DFT results

- ordered Cd0.5Zn0.5Se [P-4m2], under biaxial strain of -1% in the (001) plane: DFT (LDA) E_strain 0.954 meV/atom, mean in-plane normal stress in the tension-positive convention -0.645 GPa
- BiSeBr [P6_3mc], under biaxial strain of +2.25% in the (0001) plane: PET-MAD-S 1.6+D3(BJ) (machine-learned potential) E_strain 5.531 meV/atom, mean in-plane normal stress in the tension-positive convention 1.230 GPa
- Pb2CdS3 [Immm], +3% biaxial strain in the (001) plane: DFT-PBEsol E_strain 14.44 meV/atom, mean in-plane normal stress in the tension-positive convention 3.152 GPa
- NbAsP [C2/m], +2.4% shear strain between [001] and [010]: DFT-PBEsol E_strain 3.265 meV/atom, τ 2.610 GPa
- monoclinic Ga2S3, uniaxial strain ∥ [010]: -1%: DFT-PBEsol E_strain 0.356 meV/atom, uniaxial stress σ (positive in tension) -0.540 GPa
- OsGa3 [P4_2/mnm], under biaxial strain of -2.4% in the (001) plane: PET-OMat-S (machine-learned potential) E_strain 13.42 meV/atom, mean in-plane normal stress in the tension-positive convention -4.981 GPa
- InAl2P3 [P3m1], +1% biaxial strain in the (0001) plane, other dimensions held: DFT-PBEsol E_strain 2.496 meV/atom, mean in-plane normal stress in the tension-positive convention 1.849 GPa
- PtAu2 [C2/m], uniaxial strain ∥ [100]: +2.4%: HSEsol (remark: doubtful) E_strain 1.970 meV/atom
- Ge3Si7 [Imm2], +0.5% uniaxial strain along [010]: DFT-r2SCAN E_strain 0.266 meV/atom, uniaxial stress σ (positive in tension) 0.816 GPa
- CdCN2 [R-3m], under +2.4% shear between [11-20] and [1-100]: PET-OMAD-S (machine-learned potential) E_strain 0.661 meV/atom, τ 0.667 GPa
- InAl3P3Sb [Pmm2], +1.5% biaxial strain in the (001) plane: DFT-r2SCAN E_strain 3.637 meV/atom, mean in-plane normal stress in the tension-positive convention 1.609 GPa
- HfSe3 [P2_1/m], under +2.25% shear between [100] and [010]: optB88-vdW E_strain 1.039 meV/atom, τ 0.606 GPa
- InGa4As2Sb3 [R3m], +0.75% uniaxial strain along [0001]: PET-OMat-S (machine-learned potential) E_strain 0.444 meV/atom, uniaxial stress σ (positive in tension) 0.663 GPa
- RaSrSTe [R3m], +3% axial strain along [0001] at fixed cross-section: PET-MAD-S 1.6 (machine-learned potential) E_strain 5.187 meV/atom, uniaxial stress σ (positive in tension) 1.523 GPa
- stannite-type Cu2CdSnSe4, under biaxial strain of -2.4% in the (100) plane: DFT-r2SCAN E_strain 5.516 meV/atom, mean in-plane normal stress in the tension-positive convention -1.532 GPa
- SrTiSi2O7 [Cmcm], uniaxial strain ∥ [001]: +1.5%: SevenNet-l3i5 (machine-learned potential) E_strain 2.060 meV/atom, uniaxial stress σ (positive in tension) 3.408 GPa